Q: What does r2SCAN+rVV10 give for Ti₂Mo [I4/mmm, No. 139]?
A: The volume is 16.3 Å^3/atom.

Q: What does hybrid DFT (HSE06) give for YScAu₄ [C2/m, No. 12]?
A: The lowest optical phonon frequency at Γ (imaginary shown as negative) is 65.29 1/cm.

Q: What does mBEEF give for B2 NiAl [Pm3̄m, No. 221] (-2% [110] uniaxial strain)?
A: The density of states N(E) averaged over approximately EF ± 0.2 eV is 0.391 states/eV per atom, the ⟨vF⟩ is 7.365 10⁵ m/s, the strain energy is 4.375 meV atom⁻¹ and the uniaxial stress (+ tensile, − compressive) is -5.816 GPa.

Task: estimate the DFT (PBEsol) result for LaCuAlSi₂ [I4mm, No. 107].
Answer: formation energy from the elements -0.50 eV atom⁻¹

Q: What does DFT (PBEsol) give for BaSrSbF [P4/nmm, No. 129] (in the BaSrBiF lattice)?
A: The calculated lowest direct bandgap is 0.935 eV.

Q: What does hybrid DFT (HSE06) give for PtCu₅ [P6̄2m, No. 189]?
A: The calculated band-gap energy is 0.00 eV.

Q: What does DFT (r2SCAN) give for L11 PtCu ((112̄0) plane strained biaxially by +1.5%)?
A: The unit cell dimension c is 12.98 angstrom, the ρ is 15.48 g/cm³, the mean distance to the closest neighbouring atom is 2.667 angstrom, the shortest Cu–neighbor distance in the first coordination shell is 2.667 angstrom, the longest Cu bond length in the first coordination shell is 2.739 angstrom and the strain perpendicular to the (112̄0) plane is -1.107 %.
Measurements on unstrained PtCu (hongshiite, R-3m) find a density of 15.63 g/cm³. Measurements on unstrained PtCu (L1_1 (rhombohedral, ordered), R-3m) find a = 2.7, c = 12.9 Å.

Task: estimate the optPBE-vdW result for GaCl₂I [C2/m, No. 12] (at a pressure of 1.5 GPa).
Answer: volume 31.0 Å^3/atom

Q: What does r2SCAN+SOC give for BaRh₆Si₄ [P6̄m2, No. 187]?
A: The density of states N(E) averaged over approximately EF ± 0.4 eV is 0.340 states/eV per atom.

Task: estimate the DFT (PBEsol) result for SrAl₄O₇ [C2/c, No. 15] ((001) plane strained biaxially by +1%).
Answer: lowest optical phonon frequency at Γ (imaginary shown as negative) 99.39 1/cm, orientationally averaged electronic relative permittivity εr,∞ 2.836 and zero-frequency electronic refractive index (directional average) 1.684
When unstrained SrAl4O7 (C2/c) is measured, the refractive index is 1.614 (at 589 nm, least principal value).

Q: What does DFT (PBEsol) give for SrCuNiP2 [I-4m2]?
A: The formation energy from the elements is -0.74 eV atom⁻¹.

Q: What does r2SCAN+D3(BJ) give for ordered ScSbS₁.₅Te₁.₅ [R3̄m, No. 166]?
A: The volume is 26.7 Å^3/atom.

Q: What does DFT (PBEsol) give for ordered Mg₀.₅Zn₀.₅GeO₃ [C2/c, No. 15] (remark: doubtful)?
A: The hole effective mass (harmonic mean over directions) is 2.384 m₀.

Task: estimate the DFT (r2SCAN) result for ordered Hg₀.₇₅Zn₀.₂₅Se₀.₅Te₀.₅ [R3m, No. 160] (remark: without LO-TO splitting).
Answer: maximum zone-center phonon frequency (no LO-TO splitting) 183 1/cm

Q: What does r2SCAN+D3(BJ)-ATM give for Sc₃PtZn₂ [P3̄m1, No. 164]?
A: The density of states N(E) averaged over approximately EF ± 0.2 eV is 0.605 states/eV per atom.

Task: estimate the optPBE-vdW result for Rb3LuCl6 [R-3].
Answer: me* 0.47 m₀